Relaxed structures from a DFT study of the aqueous equilibrium [Pb(H2PO4)(H2O)4]⁺ + H2PO4⁻ ⇌ [Pb(H2PO4)2(H2O)3] + H2O; ligand, in any protonation state: phosphate

They can include metastable forms and fragments. Learned potentials proposed many of the starting structures.

A dissolved species (8 H, 10 O, 2 P and 1 Pb atoms, singlet), relaxed in B3LYP-D4 in a continuum of water:
21
pbc="F F F"
Pb -2.275 -0.037 1.005
O -0.352 1.29 1.52
P 1.116 1.046 1.227
O 1.536 -0.402 1.276
O 1.506 1.707 -0.162
O 2.029 1.833 2.267
O -1.332 -1.31 -0.785
P -0.126 -1.03 -1.661
O 0.093 0.426 -1.988
O 1.174 -1.67 -1.012
O -0.254 -1.806 -3.045
O -2.181 1.65 -1.002
O -0.692 -1.695 2.26
H 0.195 -1.37 1.967
H -1.355 1.353 -1.458
H 1.003 1.292 -0.93
H -0.506 -2.743 -2.971
H -1.98 2.537 -0.665
H -0.78 -2.582 1.875
H 1.39 -1.259 -0.118
H 1.792 2.768 2.398

A dissolved species (10 H, 11 O, 2 P and 1 Pb atoms, singlet), relaxed in B3LYP-D4 in a continuum of water:
24
pbc="F F F"
Pb -0.918 1.422 -1.236
O 0.755 -0.058 -2.327
P 1.517 -1.094 -1.532
O 2.376 -0.553 -0.416
O 0.487 -2.179 -0.967
O 2.461 -1.964 -2.472
O -0.779 -0.291 0.513
P -0.207 -0.158 1.925
O -0.234 1.219 2.508
O -1.024 -1.099 2.925
O 1.247 -0.79 1.938
O -1.707 2.832 0.934
O 1.372 2.087 -0.121
O -2.53 -0.607 -1.866
H -0.174 -1.713 -0.393
H 2.036 -2.294 -3.283
H -1.071 -2.033 2.656
H 1.74 -0.71 1.059
H -1.175 2.341 1.613
H -1.313 3.718 0.889
H 1.178 2.192 0.826
H 1.894 1.254 -0.181
H -2.469 -1.185 -1.087
H -3.462 -0.339 -1.905

A dissolved species (6 H, 9 O, 2 P and 1 Pb atoms, singlet), relaxed in B3LYP-D4 in a continuum of water:
18
pbc="F F F"
Pb -1.046 -2.25 0.992
O -2.032 -0.412 -0.108
P -1.515 0.998 -0.353
O -0.421 1.409 0.607
O -2.726 2.034 -0.344
O -1.064 1.169 -1.855
O 0.99 -1.957 -0.133
P 1.66 -0.868 -0.955
O 0.944 -0.451 -2.206
O 1.964 0.388 -0.026
O 3.117 -1.351 -1.382
O -0.172 -0.483 2.504
H -3.168 2.127 0.518
H -0.283 0.56 -2.081
H 1.125 0.852 0.263
H 3.643 -1.747 -0.665
H -0.758 -0.359 3.269
H -0.259 0.341 1.953

A dissolved species (8 H, 10 O, 2 P and 1 Pb atoms, singlet), relaxed in B3LYP-D4 in a continuum of water:
21
pbc="F F F"
Pb -1.831 -1.489 -0.767
O 1.347 1.396 -1.157
P -0.208 1.677 -1.013
O -0.997 0.562 -1.672
O -0.403 3.039 -1.813
O -0.577 1.949 0.424
O -0.401 -1.663 1.143
P 0.915 -0.967 1.439
O 1.796 -0.81 0.22
O 1.679 -1.714 2.623
O 0.672 0.419 2.16
O -2.796 0.348 0.835
O 0.481 -2.216 -1.745
H 0.612 -1.804 -2.614
H -2.068 1.015 0.823
H -0.314 2.965 -2.78
H 0.19 1.075 1.565
H 1.095 -1.738 -1.134
H 1.999 -2.603 2.394
H -2.81 0.002 1.742
H 1.621 0.555 -0.674

A dissolved species with 12 outer waters (32 H, 22 O, 2 P and 1 Pb atoms, singlet), relaxed in B3LYP-D4 in a continuum of water:
57
pbc="F F F"
Pb -1.554 -0.812 1.198
O 0.126 0.679 2.045
P 1.646 0.64 1.908
O 2.205 -0.758 1.8
O 2.067 1.499 0.63
O 2.33 1.397 3.096
O -0.324 -1.604 -0.689
P 0.916 -1.095 -1.408
O 0.979 0.416 -1.48
O 2.21 -1.659 -0.669
O 1.006 -1.694 -2.851
O -1.57 1.203 -0.618
O 0.035 -2.398 2.355
H 0.914 -1.984 2.187
H -0.668 1.077 -0.989
H 1.67 1.141 -0.227
H 0.806 -2.701 -2.917
H -1.517 1.987 -0.026
H 0.026 -3.269 1.885
H 2.272 -1.364 0.296
H 2.056 2.38 3.224
O 2.1 -4.559 -0.663
H 1.372 -4.71 -0.019
H 2.272 -3.598 -0.604
O -1.656 -3.906 -1.102
H -1.158 -3.056 -1.01
H -2.596 -3.623 -1.008
O 1.25 4.183 0.564
H 1.623 3.278 0.52
H 1.172 4.468 -0.38
O -1.125 3.039 1.428
H -0.365 3.567 1.083
H -0.688 2.212 1.744
O -0.143 -4.756 0.977
H -0.426 -5.559 1.438
H -0.822 -4.579 0.274
O -3.59 -0.234 -1.839
H -4.379 0.323 -1.919
H -2.912 0.341 -1.416
O -4.11 -2.698 -0.709
H -4.895 -3.032 -1.168
H -3.948 -1.803 -1.097
O 0.525 -4.224 -2.893
H 1.127 -4.477 -2.147
H -0.368 -4.277 -2.493
O 1.697 3.878 3.382
H 0.768 3.951 3.716
H 1.643 4.216 2.466
O 1.359 2.357 -3.348
H 1.209 1.605 -2.726
H 0.732 2.214 -4.072
O 1.004 4.785 -2.107
H 0.105 5.086 -2.31
H 1.091 3.912 -2.568
O -0.978 3.985 4.027
H -1.323 4.885 4.131
H -1.198 3.727 3.099

A dissolved species with 12 outer waters (34 H, 23 O, 2 P and 1 Pb atoms, singlet), relaxed in B3LYP-D4 in a continuum of water:
60
pbc="F F F"
Pb -0.718 1.47 -0.642
O 0.554 0.017 -2.29
P 1.106 -1.329 -1.851
O 2.062 -1.253 -0.683
O -0.14 -2.262 -1.508
O 1.861 -2.065 -3.02
O -0.615 -0.16 1.011
P 0.242 -0.469 2.224
O 0.877 0.72 2.893
O -0.637 -1.225 3.301
O 1.343 -1.538 1.794
O -0.284 2.865 1.641
O 1.836 1.621 -0.277
O -2.238 -0.739 -1.259
H -1.001 -1.731 -1.401
H 1.323 -2.181 -3.874
H -1.184 -2.007 2.93
H 1.629 -1.43 0.829
H 0.198 2.185 2.173
H 0.363 3.591 1.448
H 2.061 1.888 0.628
H 2.114 0.684 -0.344
H -2.856 -0.976 -0.524
H -2.767 -0.619 -2.087
O -3.733 -1.446 0.907
H -4.675 -1.654 0.812
H -3.671 -0.781 1.647
O -2.965 2.774 2.07
H -3.36 2.84 1.187
H -1.994 2.888 1.92
O 1.533 4.799 1.058
H 1.53 4.943 0.099
H 2.414 4.385 1.251
O -0.838 0.076 -4.594
H -0.61 0.859 -5.118
H -0.315 0.146 -3.751
O 3.923 3.652 1.689
H 4.5 3.607 0.911
H 3.804 2.706 1.975
O 0.089 -3.958 0.731
H 0.649 -3.358 1.259
H -0.012 -3.467 -0.112
O -3.388 -0.342 -3.689
H -3.911 0.473 -3.737
H -2.52 -0.118 -4.106
O -2.035 -3.161 2.291
H -2.684 -2.674 1.733
H -1.373 -3.542 1.663
O 4.476 -0.657 0.514
H 5.079 -0.202 -0.093
H 3.699 -0.902 -0.035
O 0.467 -2.249 -5.215
H -0.16 -2.988 -5.198
H -0.085 -1.433 -5.123
O 3.57 1.096 2.514
H 3.859 0.469 1.813
H 2.61 0.917 2.656
O -3.345 0.217 2.999
H -2.475 -0.114 3.282
H -3.181 1.139 2.678

A dissolved species with 12 outer waters (38 H, 25 O, 2 P and 1 Pb atoms, singlet), relaxed in B3LYP-D4 in a continuum of water:
66
pbc="F F F"
Pb -0.656 1.339 -0.07
O 1.172 -0.013 -0.783
P 1.773 -1.222 -0.077
O 2.331 -0.915 1.291
O 0.627 -2.331 0.031
O 2.878 -1.877 -0.975
O -1.117 -1.088 1.417
P -0.883 -1.067 2.926
O -0.981 0.295 3.555
O -1.869 -2.044 3.669
O 0.55 -1.72 3.206
O -2.32 2.472 2.491
O 0.967 1.495 1.98
O -3.365 -0.837 -0.143
H -0.164 -1.939 0.552
H 2.637 -1.96 -1.962
H -1.851 -3.001 3.322
H 1.26 -1.444 2.566
H -1.861 1.689 2.876
H -1.618 3.14 2.318
H 0.354 1.225 2.703
H 1.551 0.717 1.841
H -2.621 -1.008 0.479
H -3.655 0.079 0.079
O -0.778 1.511 -2.756
H -1.081 2.36 -3.114
H 0.138 1.368 -3.103
O 0.761 3.41 -0.489
H 0.394 3.912 -1.234
H 1.689 3.148 -0.774
O -0.358 4.414 1.918
H 0.301 4.389 2.628
H 0.135 4.135 1.117
O -2.286 -0.821 -2.648
H -2.672 -0.806 -1.732
H -1.804 0.029 -2.745
O 1.847 0.883 -3.178
H 1.662 0.497 -2.282
H 2.064 0.095 -3.707
O -4.287 -1.028 -4.526
H -5.007 -0.453 -4.227
H -3.586 -0.93 -3.837
O 0.627 -4.722 1.498
H 0.73 -3.923 0.937
H 0.669 -5.469 0.882
O 3.178 2.662 -1.32
H 2.957 2.064 -2.06
H 3.566 2.085 -0.617
O -4.091 1.76 0.537
H -3.44 2.059 1.222
H -3.971 2.369 -0.207
O 4.212 1.28 0.847
H 3.658 0.5 1.054
H 3.888 1.981 1.456
O -1.79 -4.47 2.74
H -0.913 -4.602 2.292
H -1.816 -5.13 3.45
O 2.106 -2.026 -3.459
H 2.507 -2.737 -3.982
H 1.164 -2.308 -3.291
O -0.356 -2.774 -2.642
H -1.054 -2.074 -2.689
H -0.092 -2.776 -1.701
O 2.977 3.312 2.384
H 2.153 2.781 2.284
H 2.865 4.061 1.779
